Simulation summary

With DD-r2SCAN, we obtain for Hf on Si's site next to interstitial Cu in alpha-quartz SiO2 (space group P3221) (in its lowest form at each charge) (remark: the supercell may bias an open shell's anisotropy; not checked against measurements) a P_min (q = +2, EF at VBM), lowest principal value of the elastic dipole tensor Pij (P > 0 for expansion) of -5.0 eV, an intermediate principal value of the force dipole tensor (elastic dipole, positive for dilation of the crystal) in the +2 charge state, EF at the valence band top of 1.6 eV and a most positive principal value of the elastic dipole tensor for charge state +2, Fermi level pinned at the VBM (positive for an expansive defect) of 13.1 eV.
With LAK with a full core hole on r2SCAN geometries, we obtain for an O atom (neighbours Ga at 1.86 Å (which has 4 O), Ga at 2.09 Å (4 O), In at 2.17 Å (6 O), In at 2.33 Å (6 O); 2.36 Å from the defect) at an O vacancy (charge 0; the missing O was bonded to 1 In and 2 Ga; nearest metals In at 1.5 Å, Ga at 1.6 Å, Ga at 2.4 Å, Zn at 2.7 Å and In at 3.4 Å) in amorphous In-Ga-Zn oxide (In:Ga:Zn = 3:1:1) (remark: such values missed their lab check; a learned potential made the glass) a chemical shift of the O K absorption edge onset vs. the same atom with the defect absent of -0.17 eV and an O K-edge XANES centroid shift (same atom, with defect minus without) of -0.32 eV.
Calculations on the etch step (*Si)2(*SiH)CH + H2O2(g) → (*Si)(*SiH)CH(OH) + *Si(OH) (H2O2 breaking the C-Si back bond; C in place of the reacting Si atom) on (100) silicon with a 2×1 dimer reconstruction and every dimer atom singly H-terminated (periodic slab with a lateral area of 1.18 nm²) with r2SCAN+rVV10 yield a change in supercell dipole along the outward surface normal, from the pre-reaction surface to the post-reaction surface free of gaseous products of 0.14 e Å.
Calculations on CHCHNH2* dissociation to CHCHNH* + H* on the CoSi2(110) surface exposing both Co and Si with optB88-vdW//rev-vdW-DF2 (remark: not checked against measurements) yield a ΔE of reaction with adsorbates at infinite separation of -0.48 eV.
With rev-vdW-DF2//r2SCAN+rVV10, we obtain for the ligand transfer F* + Ga(CH3)3 → CH3* + GaF(CH3)2, which hands CH3 to a top Al atom (originally bonded to 2 O and 2 F) on surface-fluorinated α-Al2O3(0001), 10.2 F nm⁻² (lateral cell area of 1.37 nm²) (remark: not checked against measurements; the starting site has a lower form) a ΔE_rxn (separated reactants → separated products) of 0.26 eV.
Calculations on the reaction Rh(cod)(Cp)* + O* → Rh(Cp)* + cyclo[CH(O)CH2CH2CHCHCH2CH2CH]* on Rh(111) precovered with 5.1 O per nm² (1.57 nm² cell, cod: 1,5-cyclooctadiene) with r2SCAN+rVV10//rev-vdW-DF2 (remark: the same calculation in rev-vdW-DF2 missed its lab check on clean surfaces' barriers; the barrier may be too high, as the path starts above the reactants' lowest state; only an estimate, as no saddle converged; the slab's lower magnetic state isn't used) yield an activation energy relative to the separately adsorbed reactants of 3.21 eV.
With optB88-vdW//rev-vdW-DF2, we obtain for SiH2I adsorbed on (100)-oriented, Co/Si-terminated CoSi after prior adsorption of 5.1 I atoms per nm² (simulation cell of 1.17 nm² in the surface plane) (remark: the same calculation in rev-vdW-DF2 missed its lab check on clean surfaces; the search may have missed a lower arrangement of the layer) an E_form (ref. SiH4(g), HI(g), H2(g)) of -0.44 eV and a ΔΔE_ads vs. clean surface (positive = weaker binding) of 2.10 eV.
Calculations on a Si atom (bonded to 1 O at 1.68 Å and 3 Si at 2.39 to 2.49 Å; 1.3 Å from the defect's centre; 0.3 Å into the Si from the Si/SiO2 interface at the channel's upper face) at an O vacancy (charge 0; 0.1 Å into the amorphous SiO2 from the Si/SiO2 interface at the channel's upper face) in a stack of ZrO2/SiO2/Si(001) with DFT-HSE06 (remark: one small model of the interface) yield a ground-state intrinsic atomic orbital (IAO) charge on the silicon atom of 0.56 e.
Calculations on the H_i–Ta_Hf pair in baddeleyite-type hafnium oxide (charge -1, C1 symmetry, local vibrational mode: the 3rd highest of 3) with DFT-r2SCAN yield an ω_harm of 996 cm⁻¹ and a harmonic frequency with ¹⁸O substituted for ¹⁶O at a nearby O site of 991 cm⁻¹.
Calculations on gaseous FeH(CO)4 (name: tetracarbonylhydridoiron) with binary-encounter-Bethe (BEB) theory on Hartree-Fock orbitals with an ωB97M-V threshold (remark: not checked against measurements; its ionization threshold is unsure) yield an ionization rate constant Kiz for Maxwellian electrons at Te = 2 eV of 2.2e-16 m³/s, an ionization rate constant Kiz for Maxwellian electrons at Te = 3 eV of 1.6e-15 m³/s and an ionization rate constant Kiz for Maxwellian electrons at Te = 5 eV of 1.1e-14 m³/s.
With transition-state theory on RPBE with r2SCAN+rVV10's prefactor, we obtain for a single copper adatom at a close-packed step of Au(100) (remark: the same calculation in r2SCAN+rVV10 missed its lab check on barriers) a per-path rate constant for hopping along the foot of the step at 25 °C of 100000 s⁻¹, a per-path rate constant for hopping along the foot of the step at 100 °C of 3.5e+06 s⁻¹, a per-path rate constant for hopping along the foot of the step at 250 °C of 2e+08 s⁻¹ and a per-path rate constant for hopping along the foot of the step at 400 °C of 1.9e+09 s⁻¹.
Calculations on a vanadium atom occupying a Ga lattice site in ordered Ga0.25Al0.75P (space group P-43m) (ordered phase of the alloy) with DD-RSH-CAM (remark: this method missed its lab check on levels) yield an emission linewidth at 300 K for hole capture by the -1 charge state of 0.28 eV.